DFT results

An isolated sheet of cadmium indium aluminum sulfide CdInAlS4 (untwisted bilayer, S over a subsurface S site of the other layer) was studied in PBE+D3(BJ), where its binding energy of the two layers equals 0.277 J/m².
Within LDA (VWN), an isolated sheet of tungsten sulfide WS2 (bilayer, 0° twist, S atop S) is found to have a calculated smallest direct gap of 1.854 eV.
Within GFN1-xTB (tight binding), trigonal aluminum gallium phosphide AlGaP2 [P3m1, trigonal] (4/4 superlattice) is found to have a volume of 21.9 Å³ per atom.
hexagonal intermetallic WMoCo6 [P-6m2, hexagonal] was studied in PBE, where its magnetic moment equals 0.23 μB per atom.
Within PET-OMAD-S (machine-learned potential), tetragonal aluminum gallium nitride AlGaN2 [P-4m2, tetragonal] (3/3 superlattice) is found to have a volume of 10.9 Å³ per atom.
Within PBE+D3(BJ)-ATM, rutile WO2 [P4_2/mnm, tetragonal] is found to have a formation energy of -1.87 eV per atom. In experiments on WO2 (P21/c), the formation enthalpy is -562.8 kJ/mol.
rhombohedral Hf2CN [R-3m, rhombohedral] was studied in PBEsol, where its calculated band gap equals 0.00 eV.
Within PBEsol, monoclinic Hf3ZrC2N2 [Pm, monoclinic] is found to have a lattice constant a of 5.593 Å, a lattice constant b of 3.231 Å, a lattice constant c of 5.594 Å, a density of 11.82 g/cm³, a mean distance to the nearest neighbour of 2.271 Å and a β of the conventional cell of 109.4 °.
Within B3LYP+D3(BJ)-ATM, trigonal gadolinium scandium oxide GdScO3 [P3m1, trigonal] (1/1 superlattice) is found to have a magnetic moment of 1.40 μB per atom.
orthorhombic MgCdSeS [I2_12_12_1, orthorhombic] (1/1 superlattice) was studied in revPBE, where its formation energy equals -1.02 eV per atom.
Within PBE, matlockite-type BaFBr [P4/nmm, tetragonal] is found to have a hole mass (harmonic mean over directions) of 1.086 m_e.
Within LDA (VWN), orthorhombic PdNiGeSi [Pmm2, orthorhombic] is found to have a density of states within about 0.4 eV of the Fermi level of 0.316 states/eV per atom.
orthorhombic Al2PBr [Pmn2_1, orthorhombic] was studied in revTPSS, where its electron effective mass equals 0.89 electron masses.
Within PBE+D3(BJ), an isolated sheet of TaSTe (bilayer, 0° twist, S atop S) (remark: doubtful) is found to have a work function of 4.19 eV.
Within r2SCAN+D3(BJ), a sheet of GaS (two layers, parallel, S over S) is found to have a calculated smallest direct gap of 2.970 eV.
Within PBEsol, hcp Li [P6_3/mmc, hexagonal] is found to have a density of states within about 0.4 eV of the Fermi level of 0.469 states/eV per atom.
Within PBE, rhombohedral CdHgSTe [R3m, rhombohedral] is found to have a calculated band gap of 0.00 eV.
In3Ga3P2As2Sb2 [Pmm2] (1 + 1 superlattice) was studied in r2SCAN, where its formation energy equals -0.30 eV per atom.
In2AlGaAs2P2 [Pmm2] (2 + 2 superlattice) was studied in PBEsol, where its volume equals 24.0 Å³ per atom.
Within PBE+D3(BJ), an isolated sheet of Pt2STe (bilayer, 180° twist, S on top of Pt) is found to have a density of states within about 0.2 eV of the Fermi level of 0.541 states/eV per atom and a binding energy of the two layers of 0.824 J/m².
Within PET-OMat-S (machine-learned potential), tetragonal HfTiV2C2N2 [P4/mmm, tetragonal] (1/1 superlattice) is found to have a volume of 10.2 Å³ per atom.
Within PBE+D3(BJ), an isolated sheet of tin telluride SnTe2 (2L, θ = 180°, Te atop Te) is found to have a work function of 4.99 eV.
Within PBE+D3(BJ), 6R-TaSe2 is found to have a density of 8.957 g/cm³, a mean distance to the nearest neighbour of 2.593 Å, a lattice constant a of 3.433 Å, a lattice constant c of 36.92 Å and a mean distance from Se to its 3 nearest neighbours of 2.594 Å. Experiment gives it a = 3.46, c = 37.9 Å (6R, phase reported at Ta excess x 0.03-0.25). Experiment gives TaSe2 (2H, P63/mmc) a density of 8.669 g/cm³.
Within PBE, tetragonal barium zirconium lead oxide Ba2ZrPbO6 [P4/mmm, tetragonal] (1/1 superlattice) (remark: doubtful: the gap is so narrow that the bands may be inverted) is found to have a hole mass (harmonic mean over directions) of 1.545 m_e.
tetragonal HgZnSiSe2S2 [P-4, tetragonal] (2/2 superlattice) was studied in PET-OMAD-S (machine-learned potential), where its formation energy equals -0.48 eV per atom.
Within SevenNet-l3i5 (machine-learned potential), orthorhombic tantalum tungsten molybdenum arsenide TaWMo2As4 [Pmm2, orthorhombic] is found to have an elastic Debye temperature of 291.5 K.
Within WC, trigonal GaBP2 [P3m1, trigonal] (remark: doubtful: the gap is so narrow that the bands may be inverted) is found to have an electron effective mass of 0.32 electron masses.
Within HSEsol, an isolated sheet of cadmium fluoride CdF2 (2L, θ = 180°, F atop F) is found to have an electron affinity of 4.81 eV.
orthorhombic intermetallic Ti2AlBi [Pmma, orthorhombic] was studied in LDA (remark: doubtful), where its density of states within about 0.4 eV of the Fermi level equals 0.831 states/eV per atom.
Within PET-MAD-S 1.6 (machine-learned potential), monoclinic Ge2SSe [Cm, monoclinic] (remark: doubtful: it relaxed to a cell whose proportions differ from the given one's by over 8%) is found to have a formation energy of -0.18 eV per atom.
Within Tersoff (force field), orthorhombic SiGe [Pmma, orthorhombic] (2/2 superlattice) is found to have a bulk modulus of 86 GPa.
Within HSE06, an isolated sheet of indium gallium selenide InGaSe2 (remark: doubtful) is found to have an ionization energy of 6.56 eV.